Within r²SCAN + Landauer transport, the Σ39 (752)[-111] symmetric tilt grain boundary in fcc Rh (remark: this method missed its lab check; may not be converged) is found to have a RA product of 0.443 fΩ m², an average electron reflection coefficient of 50.6 % and a G/A (Landauer) of 1.142 ×10¹⁵ S/m².
the Rh/ZrN/Rh trilayer of fcc Rh(111) and rock-salt ZrN(001), the ZrN being 4 atomic planes thick (bottom/middle/top, surface cell ratio 5:3:5, ε$_{max}$ = 1.6%, in-plane rotation of close-packed rows between adjacent crystals 14° (lower interface), 14° (upper interface), leads co-oriented) was studied in r²SCAN + Landauer transport (remark: this method missed its lab check on sharp joins of pure metals; an idealized interface; it has moments that may be an artifact), where its RA product equals 19.3 fΩ m², its average electron reflection coefficient equals 97.7 % and its G/A (Landauer) equals 0.05066 ×10¹⁵ S/m².
Within LAK + Landauer transport, the Σ59 (553)[1-10] symmetric tilt grain boundary in fcc Ir (remark: the same calculation in r2SCAN missed its lab check) is found to have a RA product of 0.586 fΩ m², an average electron reflection coefficient of 52.7 % and a G/A (Landauer) of 0.8991 ×10¹⁵ S/m².
Within PBEsol+SOC + Landauer transport, the hcp Re (21$\bar{3}$1) twin boundary (remark: the same calculation in r2SCAN missed its lab check) is found to have a RA product of 1.79 fΩ m², an average electron reflection coefficient of 63.2 % and a G/A (Landauer) of 0.3526 ×10¹⁵ S/m².
the Σ43 (335)[1-10] symmetric tilt grain boundary in CsCl-type RhAl was studied in LAK + Landauer transport (remark: the same calculation in r2SCAN missed its lab check on pure metals' clean boundaries), where its RA product equals 2.84 fΩ m², its average electron reflection coefficient equals 53.7 % and its G/A (Landauer) equals 0.1893 ×10¹⁵ S/m².
Within r²SCAN + Landauer transport, the N-terminated rock-salt TiN(111) / L12 Al3Sc(111) junction (layers bottom-up, 4:1 surface cells, max. strain 1.8%, close-packed directions parallel) (remark: this method missed its lab check on sharp joins of pure metals; an idealized interface) is found to have a RA product of 2.64 fΩ m², a mean electron reflection coefficient for incidence from the bottom TiN layer of 80.7 %, a R̄ (incident from the upper Al$_3$Sc) of 53.6 % and a G/A (Landauer) of 0.2543 ×10¹⁵ S/m².
Within r²SCAN + Landauer transport, the Si-rich antiphase boundary on (0 0 1) with displacement vector 1/3[0 0 -1] in C11b MoSi2 (remark: this method missed its lab check on pure metals' clean boundaries; sensitive to the cell, as the crystal has few channels) is found to have a RA product of 2.63 fΩ m², an average electron reflection coefficient of 24.1 % and a G/A (Landauer) of 0.09162 ×10¹⁵ S/m².
the hcp Ru(0001) / 7.2 N atoms per nm² / CsCl-type RuAl(110) junction (layers bottom-up, 15:8 surface cells, max. strain 2%, close-packed directions parallel) was studied in PBEsol + Landauer transport (remark: the same calculation in r2SCAN missed its lab check on sharp joins of pure metals; an idealized interface; a lower structure may exist), where its RA product equals 1.58 fΩ m², its average probability that an electron coming from the lower Ru is reflected equals 73.1 %, its R̄ (incident from the upper RuAl) equals 67.3 % and its G/A (Landauer) equals 0.4455 ×10¹⁵ S/m².
Within PBEsol + Landauer transport, the fcc Rh(111) / 4 atomic planes of hcp Ti(0001) / fcc Rh(111) junction (listed from the bottom up, matched at 16:13:16 surface cells, strained by up to 1%, each crystal's close-packed rows turned from the last one's by 14° then 14°, the two leads aligned) (remark: the same calculation in r2SCAN missed its lab check on sharp joins of pure metals; an idealized interface) is found to have a RA product of 2.12 fΩ m², an average electron reflection coefficient of 82.5 % and a G/A (Landauer) of 0.3888 ×10¹⁵ S/m².
Within LAK + Landauer transport, the asymmetric 24.7° tilt grain boundary about [110], (-6 6 5)/(-7 7 1) in bcc Mo (remark: the same calculation in r2SCAN missed its lab check) is found to have a RA product of 0.939 fΩ m², a mean electron reflection probability for incidence from the ($\bar{6}$ 6 5) grain of 52.3 %, a mean electron reflection probability for incidence from the ($\bar{7}$ 7 1) grain of 51.0 % and a G/A (Landauer) of 0.5501 ×10¹⁵ S/m².
Within r²SCAN + Landauer transport, the fcc Cu(110) / fcc Rh(110) junction (listed from the bottom up, matched at 9:8 surface cells, strained by up to 0.1%, each crystal's close-packed rows turned from the last one's by 19°) (remark: this method missed its lab check; an idealized interface; it has moments that may be an artifact) is found to have a RA product of 0.660 fΩ m², an average probability that an electron coming from the lower Cu is reflected of 34.6 %, a mean electron reflectivity seen from the upper Rh of 67.0 % and a G/A (Landauer) of 0.7691 ×10¹⁵ S/m².
Within r²SCAN + Landauer transport, a melt-quenched TiN film of about 5 Å thickness between two fcc Ir(111) crystals (lowest in energy of 3 small cells sampled, bottom-to-top listing, close-packed rows in parallel, both electrodes aligned) (remark: this method missed its lab check on sharp joins of pure metals; a learned potential made the glass; the film has reacted with the leads) is found to have a RA product of 3.44 fΩ m², an average electron reflection coefficient of 86.8 % and a G/A (Landauer) of 0.2522 ×10¹⁵ S/m².
Within PBEsol + Landauer transport, the superlattice intrinsic stacking fault on (1 1 1) with displacement vector 1/3[-1 -1 2] in L12 Al3Sc (remark: the same calculation in r2SCAN missed its lab check on pure metals' clean boundaries) is found to have a RA product of 0.614 fΩ m², an average electron reflection coefficient of 25.1 % and a G/A (Landauer) of 0.4095 ×10¹⁵ S/m².
the (11$\bar{2}$6)[1$\bar{1}$00] symmetrical tilt boundary in hexagonal close-packed titanium was studied in PBEsol + Landauer transport (remark: the same calculation in r2SCAN missed its lab check; a lower structure may exist), where its RA product equals 1.52 fΩ m², its average electron reflection coefficient equals 51.4 % and its G/A (Landauer) equals 0.3394 ×10¹⁵ S/m².
Within r²SCAN + Landauer transport, the bcc Mo(110) / fcc Ir(111) junction (mean of 3 small samples, listed from the bottom up, matched at 14:15 surface cells, strained by up to 1.1%, each crystal's close-packed rows turned from the last one's by 11°, with about 50% of the atoms exchanged at random between the two interfacial planes) (remark: this method missed its lab check on sharp joins of pure metals; the mixing is imposed, and needn't be stable) is found to have a RA product of 1.08 fΩ m².
Ni substituting for Si at the asymmetric 104° grain boundary (2 -3 5)/(-1 0 -1) in MnP-type NiSi (most stable configuration found, antisite areal density 3.16 nm⁻²) was studied in LAK + Landauer transport (remark: the same calculation in r2SCAN missed its lab check on pure metals' clean boundaries; a lower structure may exist; may not be converged), where its RA product equals 1.85 fΩ m², its mean electron reflection probability for incidence from the (2 $\bar{3}$ 5) grain equals 50.7 %, its mean electron reflection probability for incidence from the ($\bar{1}$ 0 $\bar{1}$) grain equals 54.1 % and its G/A (Landauer) equals 0.2830 ×10¹⁵ S/m².
Al substituting for Cu at the asymmetric 37° grain boundary (-4 -3 5)/(-1 0 1) in θ-CuAl2 (lowest arrangement found, 3.47 antisite atoms per nm²) was studied in r²SCAN + Landauer transport (remark: this method missed its lab check on pure metals' clean boundaries), where its RA product equals 0.572 fΩ m², its mean electron reflection probability for incidence from the ($\bar{4}$ $\bar{3}$ 5) grain equals 35.7 %, its mean electron reflection probability for incidence from the ($\bar{1}$ 0 1) grain equals 36.0 % and its G/A (Landauer) equals 0.6276 ×10¹⁵ S/m².
the asymmetric 61.9° grain boundary (1 -5 5)/(-7 -1 1) (Σ17) in bcc W was studied in LAK + Landauer transport (remark: the same calculation in r2SCAN missed its lab check; a lower structure may exist), where its RA product equals 2.06 fΩ m², its mean electron reflection probability for incidence from the (1 $\bar{5}$ 5) grain equals 58.5 %, its mean electron reflection probability for incidence from the ($\bar{7}$ $\bar{1}$ 1) grain equals 62.1 % and its G/A (Landauer) equals 0.2923 ×10¹⁵ S/m².
Within PBEsol + Landauer transport, the asymmetric 22.6° grain boundary (13 -11 3)/(7 13 -9) (Σ13) in fluorite CoSi2 (remark: the same calculation in r2SCAN missed its lab check on pure metals' clean boundaries; may not be converged) is found to have a RA product of 1.88 fΩ m², a mean electron reflection probability for incidence from the (13 $\bar{1}$1 3) grain of 60.2 %, a mean electron reflection probability for incidence from the (7 13 $\bar{9}$) grain of 60.8 % and a G/A (Landauer) of 0.3220 ×10¹⁵ S/m².
Within LAK + Landauer transport, the body-centred cubic W(110) / melt-quenched TiN / body-centred cubic W(110) structure with a TiN thickness near 10 Å (most stable of 3 small samples, stacking sequence given bottom to top, close-packed rows aligned) (remark: the same calculation in r2SCAN missed its lab check on sharp joins of pure metals; a learned potential made the glass; the film is partly ordered) is found to have a RA product of 4.33 fΩ m², an average electron reflection coefficient of 75.2 % and a G/A (Landauer) of 0.1736 ×10¹⁵ S/m².
the Σ75 (7-51)[11-2] symmetric tilt grain boundary in fcc Au was studied in PBEsol + Landauer transport (remark: the same calculation in r2SCAN missed its lab check; may include another fault beside the boundary; a lower structure may exist; may depend on the cell's size; the boundary is a wide layer; the boundary changed form in its last relaxation), where its RA product equals 0.0852 fΩ m², its average electron reflection coefficient equals 7.07 % and its G/A (Landauer) equals 0.8296 ×10¹⁵ S/m².
Within PBEsol + Landauer transport, the body-centred cubic W(110) / melt-quenched Ti$_2$ON / body-centred cubic W(110) structure with a Ti$_2$ON thickness near 10 Å (most stable of 3 small samples, stacking sequence given bottom to top, close-packed rows aligned) (remark: the same calculation in r2SCAN missed its lab check on sharp joins of pure metals; a learned potential made the glass; the film has reacted with the leads; its magnetic state is unsure) is found to have a RA product of 5.09 fΩ m², an average electron reflection coefficient of 81.9 % and a G/A (Landauer) of 0.1610 ×10¹⁵ S/m².
the superlattice extrinsic stacking fault on (1 1 1) with displacement vector 1/3[-1 -1 2] on each of two planes in L12 Al3Li was studied in LAK + Landauer transport (remark: the same calculation in r2SCAN missed its lab check on pure metals' clean boundaries), where its RA product equals 0.487 fΩ m², its average electron reflection coefficient equals 30.0 % and its G/A (Landauer) equals 0.6159 ×10¹⁵ S/m².
7 atomic planes of B1 TaN(111), Ta-terminated, between Os$_2$Al$_3$-type Ru$_2$Al$_3$(110) electrodes (stack listed bottom to top, 4:15:4 surface unit cells, maximum strain 3.2%, twist between close-packed rows of successive crystals 11° then 11°) was studied in LAK + Landauer transport (remark: the same calculation in r2SCAN missed its lab check on sharp joins of pure metals; an idealized interface), where its RA product equals 4.84 fΩ m², its average electron reflection coefficient equals 71.1 % and its G/A (Landauer) equals 0.1470 ×10¹⁵ S/m².